Computed values

rock-salt YBi [Fm-3m] by r2SCAN+rVV10 => electronic DOS at the Fermi energy 0.11 per eV per atom
PbAuF4 [P-1] by r2SCAN+rVV10 => V/N 15.8 A^3/atom
CaLaAgTeSe2 [Cmcm] by r2SCAN+rVV10 shifted to the HSE06 gap => calculated onset–gap separation (E_onset − E_gap) 0.65 eV, direct absorption edge (α = 10 μm⁻¹) 3.00 eV, α at 589 nm (direct transitions only) 0.45 per μm, ideal solar cell efficiency for a 0.5 μm thick absorber with direct absorption only 12.5 %
Mg6PdAg5 [P2/m] by r2SCAN => worst-axis resistivity scaling figure of merit ρ0 × λ 10.7 ×10⁻¹⁶ Ω m²
NaPbSI [R3m] by r2SCAN+rVV10 => hole effective mass in the ab plane 1.2 m₀, effective mass of holes in the c direction 1.1 m₀
MnRhGe [Pnma] by r2SCAN => electronic DOS at the Fermi energy 0.26 per eV per atom
Sr3ScSb3 [P2_1/c] by r2SCAN+rVV10 => conduction-band effective mass 4.80 m₀
BaNiSb2 [Fmm2] by r2SCAN+rVV10 => Bader volume averaged over Ba sites 27.9 Å3, Bader volume averaged over Ni sites 15.7 Å3, Bader volume averaged over Sb sites 34.4 Å3